First-principles data

Ni2Al3 (space group P-3m1), interstitial I, most stable site, I takes a site of Al and pushes that atom out, I next to 6 Ni and 6 Al, host Al displaced off the lattice sites / DFT (r2SCAN) / smallest ħω of the three localized I modes in a rigid host lattice 12 meV / I vibrational energy ħω (middle of three modes, frozen host lattice) 21 meV / ħω_max of the three I modes (fixed host) 23 meV